Computed values

crystal, symmetry, theory, remark, DOS near E_F (about ±0.2 eV) [states/eV per atom]
Hf5Bi2N3, R-3m, r2SCAN, -, 0.469
Zn4PbTe5, "R-3m, #166", HSE06, doubtful, 0.166